Task: estimate the r2SCAN result for cubic ZnGaAl (No. 216).
Answer: density of states within about 0.2 eV of the Fermi level 0.280 states/eV per atom, mean Fermi velocity 11.89 10⁵ m/s, Drude plasma energy (mean over directions) 7.846 eV and resistivity times mean free path, ρλ (mean over directions) 10.27 10⁻¹⁶ Ω m²

Q: What does r2SCAN give for CaSe3 (Aea2)?
A: The theoretical smallest direct gap is 0.431 eV.

Q: What does HSEsol give for LiAgS (F-43m) (remark: without LO-TO splitting)?
A: The top optical phonon is 274 cm⁻¹.

Task: estimate the PBEsol result for tetragonal Na2CdZrO4 (No. 82).
Answer: elastic constant C33 66.99 GPa, elastic constant C44 30.86 GPa, Poisson's ratio (Hill average) 0.361, longitudinal speed of sound in a polycrystal 4.564 km/s, transverse speed of sound in a polycrystal 2.128 km/s and elastic Debye temperature 282.9 K

Q: What does PBEsol give for orthorhombic MgZn3S3Se (No. 38) (biaxially strained by -3% in the (001) plane, cell otherwise fixed)?
A: The static permittivity is 8.2.

Task: estimate the r2SCAN result for hexagonal NbPtGe (No. 186) (lattice fixed to that of ZrPtGe).
Answer: mean distance to the nearest neighbour 2.650 Å and mean distance from the Nb site to its 14 nearest neighbours 3.066 Å

Q: What does HSE06 give for tetragonal ordered GaP0.25Sb0.75 (No. 115)?
A: The theoretical smallest direct gap is 0.857 eV.

Task: estimate the HSE06 result for Ti5NbRh2 (P-4m2) (remark: doubtful: it includes the strain energy of another functional's geometry).
Answer: energy of formation -0.46 eV per atom

Q: What does PET-OMAD-S (machine-learned potential) give for tetragonal Cs2Li4BrCl5 (No. 121)?
A: The volume is 25.2 Å³ per atom.

Q: What does PBEsol give for TaNb2N3 (P63/mmc)?
A: The theoretical band gap is 0.00 eV.

Q: What does DD-r2SCANH give for spinel Mg2GeO4 (biaxially strained by +2% in the (001) plane, cell otherwise fixed)?
A: The theoretical smallest direct gap is 6.697 eV.
Experimentally, Mg2GeO4 (spinel, Fd-3m) has an optical gap of 5.1 eV (film, spectroscopic ellipsometry).

Q: What does PBEsol give for tetragonal YScTe (No. 129)?
A: The elastic constant C44 is 42.58 GPa, the Drude plasma energy (mean over directions) is 3.206 eV, the Drude plasma energy (in the basal plane) is 3.435 eV, the Drude plasma energy (along c) is 2.689 eV, the resistivity times mean free path, ρλ (mean over directions) is 15.90 10⁻¹⁶ Ω m² and the resistivity times mean free path, ρλ (in the basal plane) is 14.46 10⁻¹⁶ Ω m².

Q: What does rev-vdW-DF2 give for rhombohedral Lu2RuNi3 (No. 166) ((10-10) plane strained biaxially by -1.2%)?
A: The theoretical band gap is 0.00 eV.

Q: What does PET-OMat-S (machine-learned potential) give for cubic Co7Al (No. 225) (uniaxially strained by -0.75% along [001])?
A: The volume is 11.0 Å³ per atom.

Task: estimate the r2SCAN result for tetragonal Cu2CdGeSe4 ((001) plane strained biaxially by -3.6%).
Answer: lowest optical phonon at the zone centre (negative if imaginary) 45.36 cm⁻¹

Task: estimate the PBEsol result for tetragonal Cs2HgSiSe4 (No. 82) (lattice fixed to that of Cs2HgGeSe4) (remark: without LO-TO splitting).
Answer: top optical phonon 389 cm⁻¹